Simulation summary

formula & symmetry & functional & remark & result \\
\hline
Co₂Sn₁₃ & P1̄ & HSE06 & - & theoretical band gap 0.0 eV \\
V3Mn & R-3m & r²SCAN & - & magnetic moment 0.0 μB per atom \\
ordered Rb₀.₅Na₀.₅ReO₄ & C2/m & r²SCAN & - & hole mass (at 2° from [101]) 3.4 m_e; hole mass (along b) 6.3 m_e; hole mass (at 19° from [10−1]) 6.8 m_e \\
La₂Ni₃Ga₂ & Cmcm & r²SCAN & - & width of hyperbolic range 0.00 eV; mean interband ε2 from 800 to 2500 nm 42 \\
MgTi₃Ir₄ & R3̄m & r²SCAN & - & electrons per atom (filled shells, Ti 3d) 2.8; band centre from the Fermi level (filled shells, Ti 3d) -3.42 eV; electrons per atom (filled shells, Ir 5d) 8.1; band centre from the Fermi level (filled shells, Ir 5d) -3.86 eV \\
Fe(NH₃)₂C₂O₄ & C2/c & r²SCAN+U+rVV10 & - & nearest neighbours (N–H) 1.02 Å; nearest neighbours (C–O) 1.25 Å; nearest neighbours (Fe–N) 2.14 Å \\
Pb₂MgReO₆ & Fm3̄m & r²SCAN & - & field gradient Vzz (Pb) 0.00 ×10²¹ V/m²; field gradient Vzz (Mg) 0.00 ×10²¹ V/m²; field gradient Vzz (Re) 0.00 ×10²¹ V/m²; field gradient Vzz (O) 0.89 ×10²¹ V/m²; field gradient's asymmetry (O) 0.00; quadrupole coupling size (O) 0.548 MHz \\
Pb₃MnBr₈ & C222 & r²SCAN+U+rVV10 & - & magnetisation 0.14 T \\
LaRh₂Al₂ & P4/nmm & r²SCAN & - & absorption of a small sphere in water (400 to 700 nm) 16 μm²/μm³; absorption of a small sphere in water (700 to 1350 nm) 5.5 μm²/μm³ \\
BaMnIn2I6 & R3 & r²SCAN+U+rVV10 & - & formation energy -1.0 eV per atom \\
NiCoMnTe3 & P21/m & r²SCAN+rVV10 & - & largest spin moment within a sphere 3.82 μB \\
ordered Ti₂In₀.₅Al₀.₅C & P6̄m2 & r²SCAN & - & permittivity at 633 nm (ε1) 8.0; permittivity at 633 nm (ε2) 20 \\
La2YAg2Al7 & R-3m & r²SCAN & metallic, and in good metals electrons carry most of the heat & bulk over shear modulus 1.60; longitudinal sound speed 5.37 km/s; transverse sound speed 3.13 km/s; mean sound speed 3.48 km/s; Debye temperature 378 K; minimum lattice thermal conductivity 0.86 W/(m K) \\
MgZrNi₄ & F4̄3m & r²SCAN & - & absorption of a small sphere in water (400 to 700 nm) 16 μm²/μm³; absorption of a small sphere in water (700 to 1350 nm) 3.9 μm²/μm³ \\
Rh₂CuSn₂ & Pmma & r²SCAN & - & nearest neighbours (Rh–Sn) 2.59 Å; nearest neighbours (Rh–Cu) 2.72 Å \\
CuZr₂Se₄ & Fd3̄m & r²SCAN & - & plasma frequency 2.97 eV; rms Fermi velocity 4.16 ×10⁵ m/s; resistivity times mean free path 23.9 ×10⁻¹⁶ Ω m² \\